{"formula": "4H-carborundum", "case": "F_i–Si_C pair, 4H polytype, charge 0, spin 1/2, on the hexagonal site of C, about Cs symmetry, nucleus: Si with 3 C at 1.84 to 1.91 Å, 1 F at 2.07 Å and 1 Si at 2.22 Å, 2.22 Å from the atom with the most spin", "xc": "r2SCAN on HSE06 geometries", "remark": "this charge is never the stable one; the isotropic part lacks core polarization", "A_iso(²⁹Si) [MHz]": -48.2, "anisotropic HF interaction constant b for ²⁹Si (defined by A∥ = a + 2b) [MHz]": -13.5}
{"formula": "inward diffusion of H at the ferromagnetic Co(0001) surface", "case": "the most weakly bound atom of an adsorbed layer of 10.5 H atoms/nm² (5 per cell), with the others left on the surface, from its most stable site on the surface to that up to 2.15 Å deep", "xc": "BEEF-vdW on rescaled rev-vdW-DF2 geometries", "remark": "not checked against measurements", "overall energy barrier without zero-point correction [eV]": 0.77}